Calculated properties

rhombohedral Ge5HfN8 [R-3m] | DFT-PBEsol | conduction-band effective mass 0.17 m0
monoclinic Mg4CdZnO6 [P2/m] | DFT-PBEsol | conduction-band effective mass 0.29 m0
monoclinic Cs3RbTl2In2Te4 [Pm] | DFT-HSE06 | conduction-band effective mass 0.53 m0
monoclinic NbVMoO8 [Cm] | DFT-r2SCAN | conduction-band effective mass 1.19 m0
tetragonal Ba2Ca2As2O [I4/mmm] | DFT-PBEsol | conduction-band effective mass 0.14 m0
rhombohedral Tl2PbGeBr6 [R3] | DFT-PBEsol | conduction-band effective mass 0.36 m0
trigonal KInMo2O8 [P-3m1] | TASK (remark: doubtful) | conduction-band effective mass 3.58 m0
Ge2MgS2Te [P3m1] | DFT-HSE06 | conduction-band effective mass 0.29 m0
SrCaGe2TeS3 [Pm] | rev-vdW-DF2 (remark: doubtful) | conduction-band effective mass 0.68 m0
AlVO4 [P2/c] | DFT-r2SCAN | conduction-band effective mass 2.01 m0
lithium niobate-type MgTiO3 | DFT-r2SCAN (remark: doubtful) | conduction-band effective mass 1.92 m0
trigonal Ag2NaTa3O9 [P-3m1] | r²SCAN+D3(BJ)-ATM (remark: doubtful) | conduction-band effective mass 0.44 m0
orthorhombic Cu2CdSnSe2S2 [Fmm2] | DFT-HSE06 | conduction-band effective mass 0.12 m0
tetragonal NaAcPb2Se4 [I4/mmm] | mTASK | conduction-band effective mass 0.19 m0
tetragonal CaWSe2O2 [I4_1] | TASK | conduction-band effective mass 1.15 m0
tetragonal Rb2Ca2AsSb [P4mm] | DFT-r2SCAN | conduction-band effective mass 0.26 m0
trigonal La4Sc2O9 [P3m1] | DFT-HSE06 | conduction-band effective mass 1.33 m0
orthorhombic AgRhPbS4 [Imma] | DFT-r2SCAN | conduction-band effective mass 0.56 m0
triclinic H2InBr5 [P1] | rev-vdW-DF2 | conduction-band effective mass 0.59 m0
orthorhombic InGaS2Se [Cmc2_1] | r²SCAN+rVV10 | conduction-band effective mass 0.20 m0
monoclinic Ga2Al4PNAs4 [Cm] | DFT-PBEsol (remark: doubtful: the gap is so narrow that the bands may be inverted) | conduction-band effective mass 0.09 m0
Na2PtS2 [Immm] | DFT-r2SCAN (remark: doubtful) | conduction-band effective mass 0.42 m0
Hf3Te2SeH3I3 [Cm] | TASK (remark: doubtful) | conduction-band effective mass 0.82 m0
trigonal Sr3Al2MoO9 [P-3m1] | r²SCAN+D3(BJ)-ATM (remark: doubtful) | conduction-band effective mass 1.04 m0